According to transition-state theory on ωB97M-V//r²SCAN+rVV10, the reaction O-H* + MoOF4 → O-MoOF3* + HF on amorphous TiO₂ surface with an OH density of 4.1 nm⁻² (1.46 nm² supercell, gas pressure 10 Pa) (remark: not checked against measurements; one patch of a glass that a learned potential made) has an Arrhenius desorption energy E_des of the gaseous product, T = 250 °C of 0.39 eV and a base-10 logarithm of the product desorption rate constant in s⁻¹ at 250 °C of 12.3.
According to transition-state theory on rev-vdW-DF2//r²SCAN+rVV10, the reaction O-H* + Si(nPr)Cl3 → O-Si(nPr)Cl2* + HCl (Si(nPr)Cl3 = trichloro(propyl)silane) on methylated amorphous SiO2 (a model of SiOCH), with 2.8 Si-CH3 and 1.4 OH per nm² (1.45 nm² cell, gas at 10 Pa) (remark: not checked against measurements; one patch of a glass that a learned potential made; the slab may have a lower form) has an Arrhenius desorption energy E_des of the gaseous product, T = 250 °C of 0.19 eV and a base-10 logarithm of the product desorption rate constant in s⁻¹ at 250 °C of 12.8.
According to transition-state theory on r²SCAN+rVV10, the reaction [CHO2]* + HfCl4 → Cl* + [CHO2]HfCl3 at a full inhibitor layer of HCOOH (bound by HCOOH + NH2* → CHO2* + NH3; 4.3 per nm²), less one molecule per cell, on a-Si₃N₄ surface bearing 4.3 NH₂ groups and 4.3 NH groups per nm² (1.16 nm² supercell, gas pressure 10 Pa) (remark: not checked against measurements; its edge-sharing tetrahedra may be unusually reactive; one patch of a glass that a learned potential made; the slab has a lower form; with estimated vibrations) has an Arrhenius desorption energy E_des of the gaseous product, T = 250 °C of 1.15 eV, a log10 of the frequency factor for desorption of the gaseous product in s⁻¹ at 250 °C of 18.8 and a base-10 logarithm of the product desorption rate constant in s⁻¹ at 250 °C of 7.8.
According to transition-state theory on rev-vdW-DF2//r²SCAN+rVV10, the reaction [C4H12NSi]H* + Hf(NMe2)4 → [C4H12NSi]Hf(NMe2)3* + HNMe2 (Hf(NMe2)4 = tetrakis(dimethylamido)hafnium) at a full inhibitor layer of bis(dimethylamino)dimethylsilane (bound by SiMe2(NMe2)2 + 2 H* → SiC4H13N* + C2H7N; 2.0 per nm²) on amorphous WO₃ surface bearing 4.1 OH groups per square nanometer, a model of the native oxide on W metal (1.46 nm² supercell, gas pressure 10 Pa) (remark: not checked against measurements; one patch of a glass that a learned potential made; other bonds change too; the reference layer relaxed to a lower form; with estimated vibrations) has an Arrhenius desorption energy E_des of the gaseous product, T = 250 °C of 0.62 eV and a base-10 logarithm of the product desorption rate constant in s⁻¹ at 250 °C of 11.2.
At the transition-state theory on ωB97M-V//r²SCAN+rVV10 level, the reaction Ru(tmm)(CO)3 → Ru(tmm)(CO)2* + CO (Ru(tmm)(CO)3 = tricarbonyl(trimethylenemethane)ruthenium) at a full inhibitor layer of (dimethylamino)trimethylsilane (bound by SiMe3(NMe2) + H* → SiC3H9* + C2H7N; 2.5 per nm²) on amorphous Si₂N₂O (1.7 NH₂/nm², 3.4 OH/nm², 3.4 NH/nm²) (1.18 nm² supercell, gas pressure 10 Pa) (remark: not checked against measurements; a spectator ligand has slipped on or left its metal; its edge-sharing tetrahedra may be unusually reactive; one patch of a glass that a learned potential made; the slab has a lower form; with estimated vibrations) shows an Arrhenius desorption energy E_des of the gaseous product, T = 250 °C of 0.11 eV and a base-10 logarithm of the product desorption rate constant in s⁻¹ at 250 °C of 12.3.
According to transition-state theory on optB88-vdW//r²SCAN+rVV10, the reaction C4H12NOSi* + H2O → C4H13NOSi + OH* at a full inhibitor layer of bis(dimethylamino)dimethylsilane (bound by SiMe2(NMe2)2 + H* → SiC4H12N* + C2H7N; 2.3 per nm²) on monoclinic ZrO₂(-111), hydroxylated (4.5 bridging OH per nm²) (1.33 nm² supercell, gas pressure 10 Pa) (remark: r2SCAN+rVV10 missed its lab check on layers' densities and losses) has an Arrhenius desorption energy E_des of the gaseous product, T = 250 °C of 1.43 eV and a base-10 logarithm of the product desorption rate constant in s⁻¹ at 250 °C of 4.2.
At the transition-state theory on r²SCAN+rVV10 level, the reaction C4H9S* + H2O → BuSH + OH* at a full inhibitor layer of butanethiol (bound by BuSH → C4H9S* + ½ H2; 5.7 per nm²) on clean ruthenium (0001) surface (1.57 nm² supercell, gas pressure 10 Pa) (remark: this method missed its lab check on layers' densities and losses) shows an Arrhenius desorption energy E_des of the gaseous product, T = 250 °C of 1.19 eV, a log10 of the frequency factor for desorption of the gaseous product in s⁻¹ at 250 °C of 19.3 and a base-10 logarithm of the product desorption rate constant in s⁻¹ at 250 °C of 7.8.
At the transition-state theory on rev-vdW-DF2//r²SCAN+rVV10 level, the reaction O-H* + MoOCl4 → O-MoOCl3* + HCl on amorphous Al₂O₃ surface with an OH density of 7.2 nm⁻² (1.11 nm² supercell, gas pressure 10 Pa) (remark: not checked against measurements; one patch of a glass that a learned potential made; other bonds change too; the slab has a lower form) shows an Arrhenius desorption energy E_des of the gaseous product, T = 250 °C of 0.36 eV and a base-10 logarithm of the product desorption rate constant in s⁻¹ at 250 °C of 11.0.
According to transition-state theory on r²SCAN+rVV10, the reaction C5HF6O2* + H2 → Hhfac + H* at a full inhibitor layer of hexafluoroacetylacetone (enol) (bound by Hhfac → C5HO2F6* + ½ H2; 2.7 per nm²) on bare Cu(111) (1.48 nm² cell, gas at 10 Pa) (remark: this method missed its lab check on layers' densities and losses) has an Arrhenius desorption energy E_des of the gaseous product, T = 250 °C of 0.88 eV, a log10 of the frequency factor for desorption of the gaseous product in s⁻¹ at 250 °C of 17.5 and a base-10 logarithm of the product desorption rate constant in s⁻¹ at 250 °C of 9.0.
At the transition-state theory on rev-vdW-DF2//r²SCAN+rVV10 level, the reaction [C2H5O]* + Mo(PhEt)2 → [C2H5O]Mo(PhEt)* + PhEt (Mo(PhEt)2 = bis(ethylbenzene)molybdenum) at a full inhibitor layer of ethanol (bound by EtOH → C2H5O* + ½ H2; 6.7 per nm²), less one molecule per cell, on bare TiN(100) (1.78 nm² cell, gas at 10 Pa) (remark: not checked against measurements; the separated products may be too high; with estimated vibrations) shows an Arrhenius desorption energy E_des of the gaseous product, T = 250 °C of 0.39 eV and a base-10 logarithm of the product desorption rate constant in s⁻¹ at 250 °C of 12.4.
At the transition-state theory on optB88-vdW//r²SCAN+rVV10 level, the reaction O-H* + MoF6 → O-MoF5* + HF (with that O pulled off the surface) on amorphous HfO₂ surface with an OH density of 6.7 nm⁻² (1.19 nm² supercell, gas pressure 10 Pa) (remark: not checked against measurements; one patch of a glass that a learned potential made; other bonds change too; with estimated vibrations) shows an Arrhenius desorption energy E_des of the gaseous product, T = 250 °C of 0.64 eV and a base-10 logarithm of the product desorption rate constant in s⁻¹ at 250 °C of 10.9.